DFT results

## GaN (wurtzite), Ca content 8.33% and Hf content 8.33% of cation sites, (0001)-oriented film at -2% biaxial strain, single Ga40Ca4Hf4N48 special quasirandom structure, monodomain
LDA results
remark: the same calculation in r2SCAN+rVV10 missed its lab check
piezoelectric constant d33,f of a clamped film (along its normal): 2.28 pm/V

## isolated Xe⁰–Os⁰ atom pair, spin treatment: unrestricted, state: lowest found
scalar-relativistic CCSD(T) results
remark: less sure, as one determinant describes the pair poorly; unlike r2SCAN's
net number of unpaired spins (2.2 Å apart): 2

## Σ3 (771)/(113) [1-10] asymmetric tilt grain boundary in iridium, fcc phase
PBEsol + Landauer transport results
remark: the same calculation in r2SCAN missed its lab check
specific resistance: 0.315 fΩ m²
mean electron reflection probability (incident from the (771) grain): 38.6 %
mean electron reflection probability (incident from the (113) grain): 39.4 %
Landauer conductance per area: 1.240 ×10¹⁵ S/m²

## amorphous Si3N4 with 4.3 NH2 and 4.3 NH per nm², (benzene)(1,3-cyclohexadiene)ruthenium adsorbed on a full inhibitor layer of acetylacetone (enol) (bound by Hacac + NH2* → C5H7O2* + NH3; 3.4 per nm²), less one molecule per cell,, 1.16 nm² cell
transition-state theory on optB88-vdW//r2SCAN+rVV10 results
remark: not checked against measurements; one patch of a glass that a learned potential made; the slab has a lower form; with estimated vibrations
Arrhenius activation energy of molecular desorption (250 °C): 0.75 eV
log10 of the rate constant of molecular desorption in s⁻¹ (150 °C): 8.9
log10 of the rate constant of molecular desorption in s⁻¹ (250 °C): 10.6
log10 of the rate constant of molecular desorption in s⁻¹ (350 °C): 11.8

## clean Ru(0001), (cyclopentadienyl)tris(dimethylamido)hafnium adsorbed on a full inhibitor layer of methanesulfonic acid (bound by MeSO3H → CH3SO3* + ½ H2; 5.7 per nm²), less one molecule per cell,, supercell area of 1.57 nm²
rev-vdW-DF2//r2SCAN+rVV10 results
remark: not checked against measurements
molecular adsorption energy (negative if bound): -0.57 eV

## hexagonal ZnO [P6_3mc], Se_O at the (10-10) IDB* inversion domain boundary, defect charge of 0
PBEsol on r2SCAN geometries results
remark: not checked against measurements
segregation energy (on the site nearest the fault plane, negative if bound): 0.047 eV
segregation energy (on the lowest site near the fault, negative if bound): -0.011 eV

## Ta-substituted TiO2 (rutile phase, 4 Ta replacing Ti, 1 Ti vacancy, 12 f.u. cell), most stable configuration found, fully relaxed, Pm symmetry, ideal rutile axes, a ≤ b
r2SCAN+rVV10 results
remark: not checked against measurements; the rutile cell can't hold a distortion that may lower it; functionals disagree on whether it's polar; undoped rutile TiO2 comes out much too soft; includes local shifts around the defects
mean polar displacement of Ti along a: 0.002 Å
mean polar displacement of Ti along b: 0.003 Å
mean polar displacement of Ti along c: 0.000 Å
ionic polarization from formal charges: 0.4 μC/cm²

## Sc3TlB [Pm-3m], r2SCAN structure
r2SCAN + Boltzmann transport with a constant mean free path results
remark: this method missed its lab check
apparent carrier density from the size of the mean Hall coefficient at 295 K: 1.08 ×10²² cm⁻³
Hall mobility at 295 K per nm of mean free path: 3.05 cm²/(V s)

## the gas-phase silylation In(CH3)3 + SiH2Cl2 → In(SiHCl2)(CH3)2 + CH4
PW6B95-D3(BJ)//ωB97X-D3(BJ) results
remark: not checked against measurements
activation enthalpy at 298 K (from separated reactants, singlet path): 133.7 kJ/mol

## ZnSe, Fe(i) center
r2SCAN results
Bader charge of the Fe atom (defect charge +2): 0.91 e
Bader charge of the Fe atom (defect charge +1): 0.64 e
Bader charge of the Fe atom (defect charge 0): 0.34 e

## non-crystalline HfO2 with 6.7 F atoms per square nanometre, reaction Hf* + F* + HCl(g) → HfCl* + HF(g) at a top Hf atom (originally bonded to 5 F and 1 O), cell area 1.19 nm²
ωB97M-V//r2SCAN+rVV10 results
remark: not checked against measurements; one patch of a glass that a learned potential made; the surface is metastable, as it has a lower form
reaction energy of the ligand's uptake: 0.13 eV

## adsorbate-free monoclinic ZrO2(-111) surface, ordered monolayer of the thiol C11H24S (R-SH → RS* + H*, R = undecyl, H* on a surface anion)
rev-vdW-DF2 results
remark: this kind of calculation missed its lab check; at one density or more, protons moved, so the layer isn't quite the equation's product
packing density with the lowest energy per molecule (out of 2.25 and 4.51): 2.25 molecules/nm²

## clean Mo(110), As atom (bonded to 4 Mo of the surface) of reacted AsH3 (split into As (on Mo) and 3 × H (on Mo)), coverage 0.89 × 10¹⁴ cm⁻²
RPBE ΔSCF on r2SCAN+rVV10 geometries results
remark: not checked against measurements; other products may be lower
core-level As 3d5/2 binding-energy shift (relative to As bonded to 3 H in gaseous AsH3, after adding the adsorbate-free surface's work function): -4.23 eV

## tetragonal CuAl2 [I4/mcm], (110) surface plane, outer planes as cut: Al/Al2/Al/Cu2 at depths of 0.0/1.4/2.7/3.5 Å, axes: 6.0 × 6.0 × 4.9 Å
optB88-vdW//rev-vdW-DF2 results
remark: not checked against measurements
surface energy (at mid-range chemical potentials): 1.24 J/m²

## third transition state in the aqueous cleavage of the Si-Si bond of Si(GeH3)(SiH3)(OH)-SiH3 (a cluster model of SiGe) by OH⁻, 3 further explicit waters, etchant at 1 mol/L, associative path; at this point: H transfer
B3LYP-D4/C-PCM results
Si-Si distance (bond to the leaving group): 4.030 Å
magnitude of the imaginary frequency: 1039 cm-1

## amorphous InGaZnO4 with an unpassivated surface, etch step *Zn + *OH + HF(g) → *Zn-F + H2O(g) (HF turning OH into H2O, with its F going to Zn; once the site has reacted with 1 HF), cell area 1.16 nm²
r2SCAN+rVV10 results
remark: not checked against measurements; a barrierless path may exist; one patch of a glass that a learned potential made; other bonds change too; the saddle may be that of another motion
reverse barrier (from the adsorbed products): 1.27 eV
overall barrier (largest rise from any state to a later one, desorption included): 1.81 eV